SbOCl in P4/nmm, no. 129
functional: HSE
calculated band gap: 2.68 eV

ScTi2BiO6 in I4mm
functional: v2-sregTM
calculated band gap: 0.00 eV